First-principles data

BaSrPdAl in R3m by GGA-PBEsol => Debye temperature (elastic) 101.0 K
Pd12Ag3Ge in P4/mmm, neutral Ge-on-Pd antisite (site 1 of 5), 32-atom cell, from the pure elements by rev-vdW-DF2 (remark: doubtful: it includes the strain energy of another functional's geometry) => formation energy E_f -1.1 eV
In2Po5 in C2/m, nanosheet, 1L by r²SCAN+D3(BJ) => computed Eg 1.2 eV
In6Ga2As7Sb in Cm by HSE06 hybrid DFT => computed E_gap (HOMO-LUMO) 0.000 eV